DFT results

[vdW-DF] TaWN2 (Imm2), (100) surface, 5.8 Å film (remark: doubtful: it includes the strain energy of another functional's geometry): surface energy = 2.36 J/m2
[SevenNet-0 (machine-learned potential)] LiNaI6O16 (P-4, #81): shear modulus (Hill average) = 6.54 GPa, Young's modulus (Hill average) = 17.68 GPa, elastic constant C11 = 25.51 GPa, elastic constant C12 = 20.58 GPa, elastic constant C13 = 12.53 GPa, elastic constant C33 = 35.75 GPa
[LDA] MoCoS2Se2 (Cm, #8): density of states within about 0.2 eV of the Fermi level = 0.638 states/eV per atom
[HSE06@PBE] ordered In0.5Ga0.5N, (010) thin film, about 12 Å thick (on the ordered crystal's own axes), with Y for the outermost In: theoretical band gap = 1.66 eV
[PBE+D3(BJ)] TaHf3SSe7 (Cm, #8), two-dimensional crystal, 1 layer: density of states within about 0.2 eV of the Fermi level = 0.327 states/eV per atom
[r²SCAN] lithium hexafluorostannate (Li2SnF6) (P-31m, #162), (10-10) slab, 17.5 Å film: ionization potential = 9.33 eV
[GGA-PBE] SnSi5C3Ge3 (Cm, #8): density of states within about 0.4 eV of the Fermi level = 0.134 states/eV per atom
[r2SCAN+D3(BJ)] Janus SnSSe, two-dimensional crystal, 2 layers: theoretical smallest direct gap = 1.477 eV